Simulation summary

Within r2SCAN, tetragonal ZrCd (P4mm, tetragonal) is found to have a V/N of 21.8 Å³ per atom.